First-principles data

transition-state theory on optB88-vdW//r2SCAN+rVV10 predicts that the reaction [C5H9O2]* + MoO2Cl2 → Cl* + [C5H9O2]MoO2Cl at a full inhibitor layer of pivalic acid (bound by tBuCOOH + OH* → C5H9O2* + H2O; 2.8 per nm²), less one molecule per cell, on amorphous SiO₂ surface with an OH density of 4.1 nm⁻² (in-plane cell area 1.45 nm², pressure of the gas 10 Pa) (remark: not checked against measurements; one patch of a glass that a learned potential made; the slab has a lower form; with estimated vibrations) has a log10 of the net turnover frequency in s⁻¹ at 250 °C, neglecting competing reactions of -9.9, a log10 of the net turnover frequency in s⁻¹ at 400 °C, neglecting competing reactions of -7.9 and a log10 of the net turnover frequency in s⁻¹ at 550 °C, neglecting competing reactions of -6.7.
r2SCAN+rVV10//rev-vdW-DF2 predicts that the reaction SiH2Cl2* → SiH2Cl* + Cl* on Rh(211) (remark: the same calculation in rev-vdW-DF2 missed its lab check; it probably has a faster way to split; the saddle is mainly another motion than the bond's breaking; the slab's lower magnetic state isn't used; further bonds break past the saddle) has a forward barrier Ea,fwd, referenced to the adsorbed reactant of 0.03 eV and a transition-state energy referenced to the vapour-phase reactant of -1.08 eV.
HSE06 on r2SCAN+rVV10 geometries gives an antiparallel bilayer of WS2 in AbA BaB stacking (sites labeled bottom to top, uppercase for anions and lowercase for cations) (remark: not checked against measurements) a theoretical band gap Eg of 1.95 eV.
transition-state theory on ωB97M-V//r2SCAN+rVV10 predicts that the reaction [C2H5O]* + Mo(NtBu)2(NMe2)2 → NMe2* + [C2H5O]Mo(NtBu)2(NMe2) (Mo(NtBu)2(NMe2)2 = bis(tert-butylimido)bis(dimethylamido)molybdenum) at a full inhibitor layer of ethanol (bound by EtOH + OH* → C2H5O* + H2O; 5.4 per nm²) on amorphous Al₂O₃ surface with an OH density of 7.2 nm⁻² (in-plane cell area 1.11 nm², pressure of the gas 10 Pa) (remark: not checked against measurements; crowded by its periodic images; from a constrained structure, not a true saddle; in the adsorbed product the ligand only bridges to the surface; one patch of a glass that a learned potential made; the constraint may raise the top; the products lie above the transition state; the slab has a lower form; with estimated vibrations) has a log10 of the net turnover frequency in s⁻¹ at 150 °C, neglecting competing reactions of -16.2, a log10 of the net turnover frequency in s⁻¹ at 250 °C, neglecting competing reactions of -14.2 and a log10 of the net turnover frequency in s⁻¹ at 350 °C, neglecting competing reactions of -12.8.
RPBE gives PH3 adsorbed on Ru(0001), with a quarter layer of O in hcp hollows (2×2) (coverage 0.99 per nm², reacted: split into PH2 (on Ru) and H (on Ru), 1 P-H bond opened) (remark: not checked against measurements; other products may be lower) a reactive adsorption energy from the gas (negative if exothermic) of -1.12 eV.
HSE06 gives a nitrogen substitutional on oxygen in quartz-type GeO₂ (global-minimum configuration found for each charge state) (remark: not checked against measurements) a relaxation volume ΔV_rel of the 0 charge state of 1.8 Å³.
RPBE + transition-state theory with a kT/h prefactor predicts that a Si dangling bond (backed by three Si, a model of the Pb1 centre) near the interface of SiO2 on Si(001) (model 2) (1.1 Å into the Si from interface 2, total charge 0, reaction: Si-H → H in one of that atom's back bonds) (remark: one path at one site in one model; the bonds that change differ from those named; an end point may not be fully relaxed; more than one step, with one saddle converged; the same calculation in HSE06 missed its lab check) has a log₁₀ of the forward reaction rate (s⁻¹) including zero-point energy at 125 °C of -9.1 and a log₁₀ of the forward reaction rate (s⁻¹) including zero-point energy at 400 °C of 0.1.
rev-vdW-DF2 gives the reaction Si2H6* → SiH3SiH2* + H* on Si-terminated ZrSi2(021) (axes c < a < b) (remark: not checked against measurements; a pose with a barely broken bond is lower) a reaction energy E_rxn, non-interacting separate adsorbates of -1.40 eV.
PBEsol predicts that rutile-type TiO₂ with 2 substitutional Sc on the Ti sublattice and 1 vacancy on the O sublattice per 16-formula-unit cell (most stable of the configurations tested, unstressed P1 structure, axes as in ideal rutile with a ≤ b) (remark: not checked against measurements; the rutile cell can't hold a distortion that may lower it) has an a-axis length of 4.616 Å, a b lattice parameter of 4.625 Å, a unit cell parameter c of 2.988 Å, a volume per formula unit of 31.88 Å³ and a maximum angular distortion of the unit cell from 90° of 2.0 deg.
RPBE at r2SCAN's lattice predicts that Sn on Hf's site next to interstitial H in monoclinic HfO2 (P21/c) (charge +1, C1 symmetry, local vibrational mode: the 2nd highest of 2, a bend or wag of H across its bond to O) has a harmonic frequency of 943 cm-1.
transition-state theory on optB88-vdW//r2SCAN+rVV10 gives the reaction Ru(EtCp)2 → C14H17Ru* + H* (by C-H scission, on the surface's metal atoms; Ru(EtCp)2 = bis(ethylcyclopentadienyl)ruthenium) at a full inhibitor layer of acetic acid (bound by AcOH → C2H3O2* + ½ H2; 5.6 per nm²) on pristine (100) surface of TiN (in-plane cell area 1.78 nm², pressure of the gas 10 Pa) (remark: not checked against measurements; from a constrained structure, not a true saddle; with estimated vibrations) an Arrhenius activation energy referenced to the adsorbed state at 250 °C of 3.05 eV, a lg(k/s⁻¹) for the reaction starting from the adsorbed state, 250 °C of -15.9 and a log10 of the reaction probability per surface collision at 250 °C of -28.0.
ωB97X-D3(BJ) gives gaseous triaz (name: the neutral radical of the 1,3-diisopropyltriazenido ligand) a Hirshfeld spin density on each CH group of 0.03, a minimum Hirshfeld spin population on any N atom of 0.23 and a highest N Hirshfeld spin population of 0.34.
LDA on r2SCAN+rVV10 geometries gives an isolated slab with 5 metal-atom layers built from bulk ferroelectric Pca21 Hf₀.₅Zr₀.₅O₂ in the (111) orientation (polar axis c, Hf and Zr in alternate planes, with 1 × (O replaced by N on the positive face and H⁺ added on the negative face) per 45 Å² cell) (remark: not checked against measurements; sensitive to the arrangement of H) a ΔE_vac (P+ surface minus P− surface) of 0.69 eV.
r2SCAN predicts that an O atom (bonded to 1 In and 3 Zn; 2.89 Å from the defect) at interstitial H (charge +1; as a hydroxyl; nearest metals Zn at 2.3 Å, Zn at 2.6 Å, Zn at 2.6 Å, In at 2.7 Å and In at 2.8 Å) in amorphous In-Ga-Zn oxide (In:Ga:Zn = 1:1:2) (remark: such values missed their lab check; a learned potential made the glass; the sign means little, as η is near 1) has an electric quadrupole coupling constant C_Q of the O-17 nucleus of -2.44 MHz and an electric field gradient asymmetry parameter of 0.92.
DD-RSH-CAM predicts that H on O's site in Pb2ZrTiO6 (R3m) (on the 9b site with 1 Ti + 1 Zr neighbours at a mean 2.05 Å) (remark: this method missed its lab check on levels) has a no-phonon line energy for hole trapping by the defect in charge state 0 of 3.10 eV, a Franck–Condon relaxation energy on hole trapping by the 0 charge state of 1.20 eV, a mean phonon energy ħω for hole capture at q = 0 of 86 meV, a classical hole capture barrier (q = 0) of 0.75 eV, a luminescence peak if a centre of charge 0 captures a hole radiatively of 1.90 eV and a PL FWHM (300 K, hole capture, initial charge 0) of 0.78 eV.
HSE06 on r2SCAN geometries gives an O atom (bonded to 3 In; to 2 In and 1 Zn without the defect; 2.41 Å from the defect) at an O vacancy (charge +2; the missing O was bonded to 4 In; nearest metals In at 2.0 Å, In at 2.3 Å, In at 2.4 Å, In at 2.4 Å and Ga at 3.3 Å) in non-crystalline In–Ga–Zn oxide with [In]:[Ga]:[Zn] = 3:1:2 (remark: such values missed their lab check; a learned potential made the glass; includes a lasting rearrangement of the glass) an electric quadrupole coupling constant C_Q of the O-17 nucleus of 6.15 MHz.